Calculated properties

* orthorhombic Ca2CuO3 (dicalcium cuprate) in Immm: PBEsol+U electronic density of states near the Fermi level (within about 0.4 eV) 0.126 states/eV per atom